Calculated properties

[ωB97M-V//ωB97X-D3(BJ) (ωB97X-V for some structures)] gas-phase protolysis of Ni(acac)2 by HCOOH to Ni(HCOO)(acac) + Hacac, Hacac: acetylacetone (enol), acac: acetylacetonate: Eckart tunneling factor at the highest transition state (100 °C) = 1, Eckart tunneling factor at the highest transition state (200 °C) = 1, Eckart tunneling factor at the highest transition state (300 °C) = 1, Eckart tunneling factor at the highest transition state (400 °C) = 1
[LDA on PBEsol geometries] cubic AlMo3 in Pm-3n, random distribution of interstitial oxygen, 12.0 for every 100 atomic sites of the perfect crystal: density of states at the Fermi level = 0.53 states/(eV atom)
[RPBE] S transport along the (20-21)/[1-210] symmetric tilt grain boundary in hexagonal close-packed Ru (remark: the same calculation in r2SCAN missed its lab check): segregation energy from its most stable site in bulk Ru (negative if bound) = -1.43 eV
[r2SCAN+rVV10] Y/Mo co-doped tetragonal Hf0.5Zr0.5O2 (P42/nmc) with 12.5% Y and 6.25% Mo on the cation sites, zero stress, one Hf13Zr13Y4Mo2O64 special quasirandom structure (SQS) (remark: the tetragonal cell is distorted, and is tetragonal only on average): mean Bader charge of Y = 2.26 e, mean Bader charge of Hf = 2.73 e, mean Bader charge of Zr = 2.70 e, mean Bader charge of Mo = 2.84 e, mean Bader charge of O = -1.33 e
[RPBE-D3//r2SCAN+rVV10] SiHMe3 adsorbed on bare bixbyite Y2O3(111), coverage 0.52 per nm², reacted: split into SiC3H9 (on O) and H (on Y), 1 Si-H bond opened (remark: not checked against measurements; other products may be lower): reactive adsorption energy from the gas (negative if exothermic) = -1.71 eV
[HSE06 ΔSCF on r2SCAN+rVV10 geometries] bare GaN(10-10), O atom (in C6O5W; bonded to C; 5.2 Å above the adsorbate-free surface's top heavy atom) of reacted W(CO)6 (split into C6O5W (on Ga and N) and O (on Ga)), coverage 1.01 per nm² (remark: its lab check passed, but had no case like this; other products may be lower; less sure, as electrons probably drifted into a level that the hole pulls down): core-level O 1s binding energy (from the vacuum level of the adsorbate-free surface, calibrated to one measured line) = 538.82 eV
[DD-PBE0 on HSE06 geometries] diamond cubic Si in Fd-3m, zinc at a substitutional site next to a cobalt interstitial defect, charge 0, spin 1/2, about Cs symmetry, nucleus: Zn with 4 Si at 2.29 to 2.60 Å and 1 Co at 2.40 Å, part of the defect, 2.4 Å from the atom with the most spin (remark: the ground state is unsure; may be spin-contaminated; the isotropic part lacks core polarization): isotropic ⁶⁷Zn hyperfine coupling a = -6.69 MHz, axial ⁶⁷Zn hyperfine coupling b (A∥ = a + 2b) = -4.97 MHz
[harmonic transition-state theory on optB88-vdW//rev-vdW-DF2] MoO2Br2* + Si* → MoO2Br* + SiBr* on Si-terminated Mo5Si3(110) (remark: the same calculation in rev-vdW-DF2 missed its lab check on barriers): log10 of the forward rate constant in s⁻¹ (200 °C, per site at unit coverages) = 4.8, log10 of the forward rate constant in s⁻¹ (300 °C, per site at unit coverages) = 6.3, log10 of the forward rate constant in s⁻¹ (400 °C, per site at unit coverages) = 7.3, log10 of the backward rate constant in s⁻¹ (300 °C, per site at unit coverages) = 0.3
[G0W0@ωB97X-D3(BJ)//ωB97X-D3(BJ)] gaseous ZnCl(dmae), name: chloro(2-dimethylaminoethoxo)zinc (remark: not checked against measurements): binding energy of occupied level 2 (counted from the highest, with levels of like energy grouped) = 9.8 eV, binding energy of occupied level 3 (counted from the highest, with levels of like energy grouped) = 10.6 eV, binding energy of occupied level 4 (counted from the highest, with levels of like energy grouped) = 10.9 eV, binding energy of occupied level 5 (counted from the highest, with levels of like energy grouped) = 11.0 eV, binding energy of occupied level 6 (counted from the highest, with levels of like energy grouped) = 12.3 eV, binding energy of occupied level 7 (counted from the highest, with levels of like energy grouped) = 13.3 eV
[rev-vdW-DF2] clean Mo(110), band of the umbrella of CH3 bonded to three Mo (mixed with the antisymmetric deformation of CH3 bonded to three Mo; one mode per cell) at the reacting site after the step AlMe2(OiPr) → AlMe(OiPr)* + Me*, slab model with a cell area of 1.1 nm² (remark: such values missed their lab check in r2SCAN+rVV10; the product may have lower forms): harmonic wavenumber = 1216 cm-1
[LAK on r2SCAN geometries] a-InGaZnO (In:Ga:Zn = 1:2:1), Zn atom (neighbours O at 1.91, 1.94, 2.05 and 2.32 Å; nearest metal Ga at 3.00 Å; 2.55 Å from the defect) at an O vacancy (charge +2; the missing O was bonded to 1 In, 1 Ga and 1 Zn; nearest metals Zn at 2.5 Å, In at 2.8 Å, Ga at 2.9 Å, Ga at 3.2 Å and Zn at 3.3 Å) (remark: such values missed their lab check; a learned potential made the glass): quadrupole coupling C_Q of ⁶⁷Zn = 37.2 MHz, field-gradient asymmetry η = 0.76
[r2SCAN+rVV10] OH-terminated α-cristobalite SiO2(101) with 4.9 single Si-OH groups per nm², band of the antisymmetric deformation of CH3 bonded to N (2 modes per cell) at the reacting site after the step O-HfCl3* + MeNH2 → O-HfCl2(NHMe)* + HCl (earlier: HfCl4 binds at O-H and loses Cl as HCl), slab model with a cell area of 1.6 nm² (remark: such values missed their lab check in r2SCAN+rVV10; the product may have lower forms): harmonic wavenumber (intensity-weighted mean) = 1496 cm-1, harmonic wavenumber with D in place of H = 1075 cm-1
[HSE06] zinc-blende GaAs, gallium-site silicon next to a vacancy on the gallium sublattice, charge 0, spin 1, about C1 symmetry, nucleus: As with 3 Ga at 2.45 to 2.46 Å, with the most spin (remark: the ground state is unsure; the isotropic part lacks core polarization; in a test radical the isotropic part was over 25% off the all-electron value): isotropic ⁷⁵As hyperfine coupling a = 145 MHz, axial ⁷⁵As hyperfine coupling b (A∥ = a + 2b) = 90.7 MHz
[rev-vdW-DF2] clean Au(111), ordered monolayer of the phosphonic acid C6H7O3P (R-PO(OH)2 → RPO3* + H2, R = phenyl), Γ = 3.43 molecules nm⁻², 1/cell (remark: not checked against measurements; without the herringbone reconstruction): reaction energy per molecule (from the uncoated surface and the gas, negative if favourable) = 0.89 eV, reaction energy per area (from the uncoated surface and the gas, negative if favourable) = 3.1 eV/nm², work function of the uncoated surface = 5.47 eV
[HSE06 on r2SCAN+rVV10 geometries] PtSSe-GaS heterobilayer in AbbA CbA stacking with PtSSe uppermost, its S atoms at the interface, Pt in the middle and Se outermost, site order bottom to top, uppercase = anion, coherently strained layers (remark: not checked against measurements): calculated band gap = 1.87 eV
[HSE06] monoclinic Al3YN4 in Cm, aluminum-site barium, alloy with ordered site occupancy, 2a crystallographic site with 4 adjacent nitrogen atoms, 1.96 Å away on average (remark: a further charge may be stable; not checked against measurements): lowest stable charge = -1 e